First-principles data

At the derived from HSE06 and from an estimate of the branch point (r2SCAN+rVV10) level, SrGeSe2 (space group Pmc21) shows a shifted branch-point energy relative to the conduction band minimum of -0.334 eV.

At the derived from HSE06 and from an estimate of the branch point (r2SCAN+rVV10) level, Ba<sub>3</sub>Sn<sub>2</sub>S<sub>7</sub> (space group No. 14) shows a shifted branch-point energy relative to the conduction band minimum of -1.492 eV.

At the derived from HSE06 and from an estimate of the branch point (r2SCAN) level, Cd<sub>2</sub>Ge<sub>2</sub>AsP<sub>3</sub> (space group No. 5) shows a shifted branch-point energy relative to the conduction band minimum of -0.985 eV.

According to derived from HSE06 and from an estimate of the branch point (r2SCAN), β-gallium sesquioxide (space group No. 12) has a shifted branch-point energy relative to the conduction band minimum of -0.48 eV.

According to derived from HSE06 and from an estimate of the branch point (r2SCAN+rVV10), Ba2CaP2 (space group Cmcm) has a shifted branch-point energy relative to the conduction band minimum of -0.583 eV.

At the derived from HSE06 and from an estimate of the branch point (r2SCAN) level, MgZn<sub>4</sub>Se<sub>5</sub> (space group No. 156) shows a shifted branch-point energy relative to the conduction band minimum of -0.947 eV.

According to derived from HSE06 and from an estimate of the branch point (r2SCAN), Ga3O3(PO4) (space group R3m) has a shifted branch-point energy relative to the conduction band minimum of -1.185 eV.

At the derived from HSE06 and from an estimate of the branch point (r2SCAN+rVV10) level, In2AlN3 (space group Cmc21) shows a shifted branch-point energy relative to the conduction band minimum of 0.117 eV.

According to derived from HSE06 and from an estimate of the branch point (r2SCAN), Ba3Ga4O9 (space group P-1) has a shifted branch-point energy relative to the conduction band minimum of -1.435 eV.

At the derived from HSE06 and from an estimate of the branch point (r2SCAN+rVV10) level, Zn2TeSe (space group R3m) shows a shifted branch-point energy relative to the conduction band minimum of -0.631 eV.

According to derived from HSE06 and from an estimate of the branch point (r2SCAN), Ruddlesden–Popper Ba<sub>3</sub>Sn<sub>2</sub>O<sub>7</sub> has a shifted branch-point energy relative to the conduction band minimum of -0.372 eV.

At the derived from HSE06 and from an estimate of the branch point (r2SCAN) level, SrCa<sub>2</sub>O<sub>3</sub> (space group No. 164) shows a shifted branch-point energy relative to the conduction band minimum of -1.801 eV.

At the derived from HSE06 and from an estimate of the branch point (r2SCAN+rVV10) level, CdTeI (space group No. 12) shows a shifted branch-point energy relative to the conduction band minimum of -0.907 eV.

According to derived from HSE06 and from an estimate of the branch point (r2SCAN+rVV10), Pb2TeSe (space group R-3m) has a shifted branch-point energy relative to the conduction band minimum of -0.658 eV.